Computed values

A loss peak (mostly the bend of OH bonded to two Hf) in the infrared difference spectrum (after less before, reacting groups only, field normal to the surface, 20 cm-1 line width) of the step O-H* + ZrCl4 → O-ZrCl3* + HCl on hydroxylated m-HfO2(-111) with 2.3 terminal and 2.3 bridging OH groups per nm² (in-plane cell area of 1.3 nm²) was studied in r²SCAN+rVV10 (remark: not checked against measurements; the product may have lower forms), where its lost infrared intensity, normalised to one cell and quoted for a single line of matching height equals 1.5 km/mol.
Co(acac)3* + O* → Co(CH3C(O)CHC(CH2)O)(acac)2* + OH* on Co(0001) (acac: acetylacetonate) was studied in RPBE//rev-vdW-DF2 (remark: this method puts whole depositions too far uphill), where its ΔE_rxn (species adsorbed separately) equals 0.14 eV.
the surface reaction SiH(CH3)3_ads → Si(CH3)3_ads + H_ads on Mo(110) with 7.1 × 10¹⁴ cm⁻² of preadsorbed CH3 (in-plane cell area 1.12 nm²) was studied in rev-vdW-DF2 (remark: this method missed its lab check on clean surfaces' barriers; the clean surface's value is doubtful), where its transition-state energy relative to that on the clean surface, both referenced to the gas phase equals 0.40 eV.
Within r²SCAN ΔSCF on r²SCAN+rVV10 geometries, a surface O atom (bonded to 2 Al, and to Hf of the adsorbate; accepting an H bond from O; level with the adsorbate-free surface's top heavy atom) beside the adsorbed product of the step O-H* + HfI4 → O-HfI3* + HI on hydroxylated α-Al2O3(0001), with 15.3 bridging OH per nm² (coverage 0.73 per nm²) (remark: its lab check passed, but had no case like this; the product may have lower forms) is found to have an O 1s binding energy shift relative to the substrate peak of -0.08 eV and an O 1s CLS in the initial-state approximation, relative to the substrate peak of 0.34 eV.
A Ga atom (bonded to 5 O; to 4 O without the defect; 2.65 Å from the defect) at interstitial H (charge -1; as a hydroxyl; nearest metals Ga at 2.4 Å, Ga at 2.4 Å, Ga at 2.6 Å, Ga at 2.9 Å and Ga at 3.0 Å) in amorphous ternary oxide containing gallium and zinc in a mole ratio of 2 to 1 was studied in r²SCAN (remark: not checked against measurements; a learned potential made the glass; metals trap two of the electrons; includes a lasting rearrangement of the glass; without the cell's charged background, about 0.2 eV higher per unit of positive charge; with the core hole its sign may differ), where its initial-state contribution to the Ga 1s binding energy shift from the average over Ga atoms in the defect-free film equals 0.03 eV and its initial-state Ga 1s core-level binding energy shift relative to the same atom in the defect-free structure equals -0.58 eV.
Within r²SCAN+rVV10, the band of the O-H stretch of OH bonded to Hf (the 2nd highest in wavenumber of 3 such; one mode per cell) at the reacting site before the step Hf-O-H* + Zr(NMe2)4 → Hf-O-Zr(NMe2)3* + HNMe2 (earlier: HfCl4 binds at O-H and loses Cl as HCl, then H2O replaces the grafted group's Cl with OH, releasing HCl (three times)) on α-cristobalite SiO2(101) with 4.9 single silanols per nm² (1.6 nm² cell) is found to have a mean length of the bonds involved in the stretch of 0.959 angstrom and a Cartesian spring constant between the bonded atoms along the internuclear axis of 51.2 eV/Å².
An ordered monolayer of the phosphonic acid C8H19O3P (R-PO(OH)2 → RPO3H* + ½ H2, R = octyl) on clean ruthenium (10-10) surface (4.36 molecules/nm², 1 per cell) was studied in rev-vdW-DF2 (remark: this kind of calculation missed its lab check; such changes were mostly too negative), where its work function change upon coating equals -1.57 eV.
The etch step (*Ge)GeI3 → *GeI + GeI2(g) (GeI2 leaving; once the site has reacted with 2 HI) on (111) surface of germanium with one H atop every top-layer Ge atom (surface area of 1.25 nm² per cell) was studied in RPBE//r²SCAN+rVV10 (remark: r2SCAN+rVV10 missed its lab check on desorption), where its reaction energy including product desorption equals -0.23 eV and its desorption energy of the gaseous reaction product equals -0.16 eV.
the reaction Cu(hfac)(vtms)(g) + 3 Al(C2H5)3(g) → CuAl2(s) + Al(C2H5)2(hfac)(g) + vtms(g) + 7 C2H4(g) + 7/2 H2(g) (hfac: hexafluoroacetylacetonate, vtms: vinyltrimethylsilane, SiC5H12) was studied in CCSD(T) with measured sublimation enthalpies and rev-vdW-DF2's formation energy of the solid, where its enthalpy change of the reaction at 298 K equals 3.11 eV.
The reaction Br* + H* → HBr(g) (recombinative desorption) at the two atoms of one dimer (Ge-Br and Sn-H) on otherwise clean Ge(001)-2×1 (2.56 nm² cell) was studied in r²SCAN+rVV10, where its transition-state interatomic distance of the Br–H bond made in the reaction equals 1.58 angstrom, its transition-state interatomic distance of the Sn–H bond broken in the reaction equals 2.21 angstrom, its transition-state interatomic distance of the Ge–Br bond broken in the reaction equals 2.72 angstrom and its lower bound on ν‡ (imaginary mode, absolute value) equals 90 cm^-1.
The ligand transfer F* + HI → I* + HF, which hands I to a top La atom (originally bonded to 9 F) on LaF3 (0001) surface (surface area of 1.33 nm² per cell) was studied in ωB97M-V//r²SCAN+rVV10 (remark: r2SCAN+rVV10 missed its lab check on barriers; a higher saddle may lie on the way; a lower path may exist; other bonds change too; the saddle may be that of another motion), where its E(TS) − E(adsorbed state) equals -0.01 eV, its ΔETS (relative to the separated reactants) equals -0.29 eV and its ETS − E_products(ads) equals 0.43 eV.
Within HISS, O interstitial near the amorphous HfO2/amorphous In2O3 interface (interface 1, depth 1.4 Å into a-In2O3, CN(In) = 2 and CN(O) = 1 for charge +2, CN(In) = 4 for charge -2) (remark: one site in one model; a metastable level in HSE06; the glass itself may hold the carrier; not converged with the cell's size; the same calculation in HSE06 missed its lab check) is found to have a trap energy ET − EV for the 0/-1 transition, with respect to the a-In2O3 valence band of 2.88 eV.
the gas-phase dissociative electron attachment e⁻ + ZnCpCl → ZnCl⁻ + Cp was studied in CCSD(T)//ωB97X-D3(BJ) (remark: not checked against measurements), where its 0 K thermochemical threshold energy equals 1.09 eV.
Within HISS, •Si≡(Ge,O,Si) dangling bond near the interface of the HfO2/SiO2/Si0.75Ge0.25(001) stack with the Si0.75Ge0.25 strained to Si (0.6 Å into the Si0.75Ge0.25 from interface 1, the upper (001) face of Si0.75Ge0.25 against SiO2, total charge -1, reaction: Si-H + H in a bond of the channel → bare Si + H2) (remark: one path at one site in one model; the bonds that change differ from those named; only one step of a longer route, starting from an intermediate; the same calculation in HSE06 missed its lab check) is found to have an Ea,fwd of 1.47 eV, a reverse reaction barrier of 0.94 eV and a ΔE_rxn of 0.53 eV.
Within HSE, the La-N pair (LaZr–NO) in monoclinic ZrO2 (lowest formation energy configuration for each q) (remark: the supercell may bias an open shell's anisotropy; not checked against measurements) is found to have a linear strain dependence of the formation energy under in-plane biaxial tension on (001), defect charge +1, Fermi level pinned at the valence band edge of -287 meV/% and a strain derivative of the defect formation energy under uniaxial tension along [100], charge state +1, Fermi level at the VBM of -125 meV/%.
Within r²SCAN+rVV10, one He atom in a-MgSiO3 (at one cell's bottleneck, in a ring of 3 Mg, 3 Si and 6 O atoms, centred 1.73 Å from the nearest atom of the undisturbed glass, closest contact He to Mg 1.93 Å, at the transition state) (remark: a learned potential made the glass) is found to have a harmonic wavenumber ν̃ of the highest-frequency guest mode in a rigid glass matrix of 760 cm^-1 and an ω_harm of the guest (2nd highest mode, fixed host) of 520 cm^-1.
Within PBE0-D3(BJ)/SMD//B3LYP-D4, the Si–N bond-breaking reaction of Si(NH2)(OH)2-N(SiH3)2 (a cluster representing silicon nitride) with F⁻ and NH4⁺ in water (with 3 extra water molecules treated explicitly, 1 mol L⁻¹ preassembled etchant, via an associative pathway) (remark: this method missed its lab check; ωB97M-V's Si-N barriers are far below those from measured etch rates) is found to have a Gibbs free energy barrier at 25 °C (largest rise from the reactants or any preceding minimum) of 47.4 kJ mol⁻¹ and a base-10 logarithm of the per-bond Eyring rate in s⁻¹ at 25 °C and a pre-associated etchant concentration of 1 mol L⁻¹ of 4.5.
The B-Ti pair (BMg–TiMg) in B1 MgO (charge -1, spin 1, about Cs symmetry, nucleus: O with 4 Mg at 1.89 to 2.09 Å and 1 Ti at 2.08 Å, 2.08 Å from the atom with the most spin) was studied in r²SCAN on HSE06 geometries, where its ¹⁷O quadrupolar coupling constant CQ equals 3.86 MHz and its spin-up minus spin-down electron count in the atom's Voronoi cell equals -0.005 electrons.
An ordered monolayer of the phosphonic acid C10H6F17O3P (R-PO(OH)2 → RPO3H* + ½ H2, R = 1H,1H,2H,2H-perfluorodecyl) on clean platinum (111) surface (2.5 molecules/nm², 1 per cell) was studied in r²SCAN+rVV10 on rev-vdW-DF2 geometries (remark: this kind of calculation missed its lab check; such changes were mostly too negative), where its work function change upon coating equals -0.09 eV.
Within r²SCAN+rVV10//rev-vdW-DF2, the reaction HfCp2Cl2(g) + SiH4(g) → HfSi(s) + 2 CpH(g) + 2 HCl(g) (remark: this method missed its lab check, putting depositions too far uphill) is found to have a reaction energy (electronic) of 3.77 eV, a reaction free energy at 200 °C with each gas at 1 bar of 2.36 eV, a reaction free energy at 300 °C with each gas at 1 bar of 2.07 eV and a reaction free energy at 400 °C with each gas at 1 bar of 1.78 eV.
Within harmonic transition-state theory on rev-vdW-DF2, cyclo[CCHCHCHCH]* → cyclo[CCCHCHCH]* + H* on Hf/N-terminated HfN(100) (remark: this method missed its lab check on barriers) is found to have a decadic logarithm of the forward rate coefficient in s⁻¹ at 200 °C of -4.6, a decadic logarithm of the forward rate coefficient in s⁻¹ at 300 °C of -1.6, a decadic logarithm of the forward rate coefficient in s⁻¹ at 400 °C of 0.5 and a log10 of the backward rate constant in site⁻¹ s⁻¹ at 300 °C and unit coverages of 4.2.
Within r²SCAN, an O atom (bonded to 3 Zn; to 4 Zn without the defect; 2.44 Å from the defect) at an O vacancy (charge 0; the missing O was bonded to 4 Zn; nearest metals Zn at 1.6 Å, Zn at 1.8 Å, Zn at 1.8 Å, Zn at 2.2 Å and Zn at 2.7 Å) in amorphous ternary oxide containing indium and zinc in a mole ratio of 1 to 5 (remark: such values missed their lab check; a learned potential made the glass; it may ionize in a larger cell; the sign means little, as η is near 1) is found to have a ¹⁷O quadrupolar coupling constant C_Q of -2.88 MHz and a η (EFG) of 0.93.
Within ωB97M-V//ωB97X-D3(BJ), the reactant complex of the gas-phase reaction MoCp2 + Si(OH)2(OSiH3)2 → MoH(OSi(OH)(OSiH3)2)Cp2 (triplet; second reactant: a molecular model of a geminal silanol; surface modeled: silica) (remark: not checked against measurements) is found to have a H_rel (298 K, separated reactants as zero) of -41.2 kJ mol⁻¹.
perovskite BaTiO3 with 2 Gd for Ba and 1 Ba vacancy in 8 formula units (lowest arrangement found, stress-free, space group P4mm) was studied in HSE06 on r²SCAN+rVV10 geometries (remark: not checked against measurements; functionals give different forms of the perovskite cell; 4f levels left out), where its calculated band gap equals 3.49 eV.
Within GGA-PBEsol, a single Hf atom adsorbed at an A-type, square-microfaceted step of Rh(111) (remark: the same calculation in r2SCAN+rVV10 missed its lab check on barriers) is found to have an Ed on the upper terrace (hop mechanism) of 0.319 eV, a step-edge diffusion barrier (hopping along the step's foot) of 0.451 eV, an energy barrier for an adatom at the upper step edge to hop down to the lower terrace of 0.998 eV, an Ehrlich–Schwoebel barrier for hopping (step-descent saddle energy minus terrace saddle energy) of 0.985 eV, an energy barrier for an adatom at the upper step edge to descend by exchange with a step-edge atom of 0.412 eV and an Ehrlich-Schwoebel (ES) barrier, exchange mechanism, as descent saddle minus terrace saddle of 0.399 eV.
Within r²SCAN-D4/SMD//B3LYP-D4, the aqueous cleavage of the Ge-N bond of Ge(OH)3-NHGeH3 (a cluster model of germanium oxynitride) by water (3 further explicit waters, in pure water, an alternative to the lowest path found, associative path) (remark: this method missed its lab check) is found to have a Gibbs free energy barrier at 25 °C (largest rise from the reactants or any preceding minimum) of 41.6 kJ mol⁻¹.
A surface Ni atom (bonded to 9 Ni, and to Mo of the adsorbate; 0.2 Å below the adsorbate-free surface's top heavy atom) beside the adsorbed product of the step MoCl5 → MoCl4* + Cl* on bare Ni(111) surface (adsorption density 1.20 nm⁻²) was studied in r²SCAN ΔSCF on r²SCAN+rVV10 geometries (remark: its lab check passed, but had no case like this; its calibration, in a metal, may not carry over; the product may have lower forms; about the mean of a spin-split line), where its Ni 2p3/2 binding energy (referenced to the Fermi level, calibrated to one measured line) equals 852.43 eV.
Within BEEF-vdW on rescaled rev-vdW-DF2 geometries, subsurface F interstitial at the Si-terminated ZrSi2(021) surface (axes c < a < b, the most weakly bound atom of an adsorbed layer of 9.8 F atoms/nm² (6 per cell), with the others left on the surface, most stable site up to 2.58 Å deep) (remark: the same calculation in rev-vdW-DF2 missed its lab check on pure metals; metastable, as a structure with a displaced host atom lies lower) is found to have an energy referenced to fluorine adsorbed on the surface of 2.89 eV.
the gas-phase silylation Ir(Me-amd)(CO)2 + Si2H6 → Ir(SiH3)(CO)2 + SiH3N(C(CH3)(NCH3))(CH3) (Me-amd: N,N'-dimethylacetamidinate) was studied in r²SCAN-D4//ωB97X-D3(BJ) (remark: not checked against measurements), where its enthalpy change at 298 K from the separated reactants to the singlet activated complex of step 2 of 2 equals 4.3 kJ mol⁻¹.
Within rev-vdW-DF2, an ordered monolayer of the thiol C12H10S (R-SH → RS* + H*, R = biphenyl-4-yl, H* on a surface anion) on bare wurtzite ZnO(10-10) (2.39 molecules/nm², 2 per cell) (remark: this kind of calculation missed its lab check; such tilts were far too large) is found to have a mean polar angle of the tail axes w.r.t. the surface normal of 65 °.
An O atom (bonded to 1 Ga and 2 Zn; 3.04 Å from the defect) at an O vacancy holding one H (charge -1; as H on metal; the missing O was bonded to 1 In and 2 Zn; nearest metals Zn at 1.6 Å, Zn at 1.8 Å, In at 1.8 Å, Zn at 2.8 Å and In at 2.9 Å) in amorphous In-Ga-Zn oxide (In:Ga:Zn = 1:1:4) was studied in HSE06 on r²SCAN geometries (remark: such values missed their lab check; a learned potential made the glass; metals trap two of the electrons, and in HSE06 such forms are almost never as stable as charge +1), where its ¹⁷O quadrupolar coupling constant C_Q equals 4.95 MHz.
The Ga vacancy at the As core of the Lomer edge dislocation in GaAs [F-43m] (Burgers vector 1/2⟨110⟩, line along ⟨110⟩, glide plane (001), core structure: 5/7 ring, one defect per 16.0 Å of line) was studied in r²SCAN (remark: this method missed its lab check in Si; the clean dislocation would itself be charged; includes the potential of a charged line, which depends on the cell; the crystal between the cell's cores is strongly sheared), where its Eb to the dislocation, attraction positive, EF − E_VBM = 47% of Eg, q = -1 at the core and -2 in the bulk equals 1.76 eV.